With r²SCAN+rVV10, we obtain for antipolar orthorhombic (Pbca) ZrO2 (clamped to the polar phase's (101) plane at -1% biaxial strain, in its own lowest orientation) an average QTAIM atomic charge of Zr of 2.69 e and an average QTAIM atomic charge of O of -1.34 e.